DFT results

Calculations on the aqueous cleavage of the Si-N bond of Si(CH3)(NH2)2-NHSiH3 (a cluster model of SiCN) by HF (3 further explicit waters, etchant at 1 mol/L, associative path) with r2SCAN-D4/SMD//B3LYP-D4 (remark: this method missed its lab check; in ωB97M-V/SMD it lies below a neighboring minimum, so is no barrier from that side) yield a Gibbs free energy of TS5 (H transfer) relative to the separated reactants at 25 °C of -19.2 kJ/mol.